Calculated properties

compound & space group & method & elastic constant (C11) [GPa] & elastic constant (C12) [GPa] & elastic constant (C13) [GPa] & elastic constant (C33) [GPa] & elastic constant (C44) [GPa] & elastic constant (C14) [GPa] \\
\hline
P$_{2}$Se$_{6}$Ti & R3 & r2SCAN+rVV10 and r2SCAN & 62.6 & 19.5 & 2.3 & 26.7 & 7.4 & -0.4 \\